tetragonal GeLi$_{2}$S$_{4}$Sn [I$\bar{4}$2m]
functional: DFT-PBEsol
ΔH$_{f}$: -0.80 eV/atom

cubic Hf-Ni-Bi compound HfNiBi [F$\bar{4}$3m], +3% isotropic strain within the (110) plane
functional: DFT-r2SCAN
wavenumber of the lowest-lying optical phonon at the Brillouin zone centre (negative if imaginary): 114.7 cm^-1

LiMg2Ir3Ni3Ga3 [Imm2]
functional: DFT-r2SCAN
DOS near E$_{F}$ (about ±0.4 eV): 0.315 states/eV per atom
maximum zone-centre phonon frequency ω$_{max}$ of the modelled cell: 463.0 cm^-1
mixing energy relative to MgIrNiGa and LiIrNiGa in the F$\bar{4}$3m structure: -5.028 meV/atom

NaCl-type magnesium selenide
functional: DFT-r2SCAN
V/N: 20.5 Å^3/atom

tetragonal FO$_{4}$Rb$_{3}$ [I4/mmm]
functional: DFT-HSE06
ΔH$_{f}$: -1.01 eV/atom

Rh2ZnAl [Fm-3m], +2% uniaxial strain along [001]
functional: SOGGA11
V/N: 13.8 Å^3/atom

W2Mo2GeSi7 [P4mm]
functional: DFT-r2SCAN
V/N: 13.6 Å^3/atom

tetragonal BCLa$_{4}$Pd$_{2}$Zn$_{2}$ [I4/mmm], -1.2% axial strain in the [100] direction
functional: DFT-r2SCAN
length of lattice vector c: 8.069 Å
mass density: 6.580 g/cm³
⟨d$_{NN}$⟩: 2.488 Å
smallest first-neighbour distance of boron: 1.942 Å
longest B–neighbour distance in the first coordination sphere: 1.942 Å
average lateral strain: 0.438 %